Computed values

When K migration by the vacancy mechanism in Mo2C (space group Pbcn) (on Mo's site, paired with a vacancy of Mo, axes a < c < b) is calculated with PBEsol on r2SCAN geometries (remark: the same calculation in r2SCAN missed its lab check), the activation energy of diffusion at a fixed vacancy concentration is 2.29 eV.
When vacancy-mediated Sb diffusion in TaC (space group Fm$\bar{3}$m) (substitutional on the Ta site, paired with V_Ta) is calculated with optB86b-vdW on r2SCAN geometries (remark: the same calculation in r2SCAN missed its lab check), the activation energy of diffusion at a fixed vacancy concentration is 5.12 eV.
We ran PBEsol on r2SCAN geometries on Y migration by the vacancy mechanism in Ti3SiC2 (space group P63/mmc) (on Si's site, paired with a vacancy of Si) (remark: the same calculation in r2SCAN missed its lab check) and found that its activation energy of diffusion at a fixed vacancy concentration is 1.01 eV.
When vacancy-mediated Fe diffusion in ZrC (space group Fm$\bar{3}$m) (substitutional on the C site, paired with V_C) is calculated with RPBE on r2SCAN geometries (remark: the same calculation in r2SCAN missed its lab check), the activation energy of diffusion at a fixed vacancy concentration is 1.71 eV.
We ran optB86b-vdW on r2SCAN geometries on Bi migration by the vacancy mechanism in TiSi2 (space group Fddd) (on Si's site, paired with a vacancy of Si, axes a < b < c) (remark: the same calculation in r2SCAN missed its lab check) and found that its activation energy of diffusion at a fixed vacancy concentration is 0.41 eV.
When vacancy-mediated Be diffusion in RuTi (space group Pm$\bar{3}$m) (substitutional on the Ti site, paired with V_Ti) is calculated with r²SCAN (remark: this method missed its lab check; may not be converged with the cell's size; an upper bound), the activation energy of diffusion at a fixed vacancy concentration is 3.02 eV.
We ran RPBE on r2SCAN geometries on Cr migration by the vacancy mechanism in HfB2 (space group P6/mmm) (on Hf's site, paired with a vacancy of Hf) (remark: the same calculation in r2SCAN missed its lab check; may not be converged with the cell's size) and found that its activation energy of diffusion at a fixed vacancy concentration is 5.15 eV.
We ran RPBE on r2SCAN geometries on vacancy-mediated Rh diffusion in NbSi$_{2}$ (space group P6$_{2}$22) (substitutional on the Nb site, paired with V_Nb) (remark: the same calculation in r2SCAN missed its lab check; an upper bound) and found that its activation energy of diffusion at a fixed vacancy concentration is 4.35 eV.
When vacancy-mediated Ti diffusion in Pd$_{2}$Si (space group P$\bar{6}$2m) (substitutional on the Pd site, paired with V_Pd) is calculated with PBEsol on r2SCAN geometries (remark: the same calculation in r2SCAN missed its lab check), the activation energy of diffusion at a fixed vacancy concentration is 1.42 eV.
We ran RPBE on r2SCAN geometries on vacancy-mediated Zr diffusion in NiAl (space group Pm$\bar{3}$m) (starting from an Zr_Ni–V_Ni pair, whose minimum-energy arrangement puts Zr on the Al sublattice) (remark: the same calculation in r2SCAN missed its lab check; an upper bound) and found that its activation energy of diffusion at a fixed vacancy concentration is 2.11 eV.
When V migration by the vacancy mechanism in ScAl (space group Pm-3m) (on Al's site, paired with a vacancy of Al) is calculated with RPBE on r2SCAN geometries (remark: the same calculation in r2SCAN missed its lab check; the whole cell distorts, so it may depend on the cell's size; an upper bound), the activation energy of diffusion at a fixed vacancy concentration is 2.60 eV.
When vacancy-mediated Cr diffusion in MoC (space group P$\bar{6}$m2) (substitutional on the Mo site, paired with V_Mo) is calculated with PBEsol on r2SCAN geometries (remark: the same calculation in r2SCAN missed its lab check), the activation energy of diffusion at a fixed vacancy concentration is 3.11 eV.
We ran RPBE on r2SCAN geometries on vacancy-mediated Cd diffusion in Nb$_{4}$N$_{3}$ (space group I4/mmm) (substitutional on the Nb site, paired with V_Nb) (remark: the same calculation in r2SCAN missed its lab check) and found that its activation energy of diffusion at a fixed vacancy concentration is 3.12 eV.
When Ni migration by the vacancy mechanism in OsAl (space group Pm-3m) (on Al's site, paired with a vacancy of Al) is calculated with PBEsol on r2SCAN geometries (remark: the same calculation in r2SCAN missed its lab check; an upper bound), the activation energy of diffusion at a fixed vacancy concentration is 3.72 eV.
When V migration by the vacancy mechanism in NbB2 (space group P6/mmm) (on Nb's site, paired with a vacancy of Nb) is calculated with r²SCAN (remark: this method missed its lab check; the ideal crystal is unstable in this method), the activation energy of diffusion at a fixed vacancy concentration is 5.58 eV.
We ran optB86b-vdW on r2SCAN geometries on vacancy-mediated Ag diffusion in RhSi (space group Pnma) (substitutional on the Rh site, paired with a Rh vacancy, b < a < c setting) (remark: the same calculation in r2SCAN missed its lab check; an upper bound) and found that its activation energy of diffusion at a fixed vacancy concentration is 2.65 eV.
When vacancy-mediated Zn diffusion in Ti$_{2}$N (space group P4$_{2}$/mnm) (substitutional on the Ti site, paired with V_Ti) is calculated with PBEsol on r2SCAN geometries (remark: the same calculation in r2SCAN missed its lab check), the activation energy of diffusion at a fixed vacancy concentration is 1.94 eV.
When vacancy-mediated Zr diffusion in Mo$_{3}$Si (space group Pm$\bar{3}$n) (substitutional on the Mo site, paired with V_Mo) is calculated with r²SCAN (remark: this method missed its lab check), the activation energy of diffusion at a fixed vacancy concentration is 3.09 eV.
We ran RPBE on r2SCAN geometries on Be migration by the vacancy mechanism in TaN (space group P-6m2) (on N's site, paired with a vacancy of N) (remark: the same calculation in r2SCAN missed its lab check; may not be converged with the cell's size) and found that its activation energy of diffusion at a fixed vacancy concentration is 2.67 eV.
We ran r²SCAN on vacancy-mediated Li diffusion in HfC (space group Fm$\bar{3}$m) (substitutional on the Hf site, paired with V_Hf) (remark: this method missed its lab check) and found that its activation energy of diffusion at a fixed vacancy concentration is 2.35 eV.
We ran r²SCAN on vacancy-mediated Mg diffusion in Ru$_{2}$Al$_{3}$ (space group I4/mmm) (substitutional on the Ru site, paired with V_Ru) (remark: this method missed its lab check; an upper bound) and found that its activation energy of diffusion at a fixed vacancy concentration is 2.85 eV.
We ran PBEsol on r2SCAN geometries on vacancy-mediated Bi diffusion in IrAl (space group Pm$\bar{3}$m) (substitutional on the Ir site, paired with V_Ir) (remark: the same calculation in r2SCAN missed its lab check; may not be converged with the cell's size; an upper bound) and found that its activation energy of diffusion at a fixed vacancy concentration is 3.70 eV.
We ran optB86b-vdW on r2SCAN geometries on vacancy-mediated Fe diffusion in VN (space group P$\bar{6}$m2) (substitutional on the N site, paired with V_N) (remark: the same calculation in r2SCAN missed its lab check; an upper bound) and found that its activation energy of diffusion at a fixed vacancy concentration is 1.86 eV.
We ran PBEsol on r2SCAN geometries on vacancy-mediated Bi diffusion in TaB$_{2}$ (space group P6/mmm) (substitutional on the Ta site, paired with V_Ta) (remark: the same calculation in r2SCAN missed its lab check) and found that its activation energy of diffusion at a fixed vacancy concentration is 5.82 eV.